{"compound": "K₄H₂ClBr", "space_group": "P2/m", "system": "under 4 GPa", "method": "r2SCAN meta-GGA", "longest distance from K to its first shell of neighbours [Å]": 3.063, "change in volume [%]": -17.01}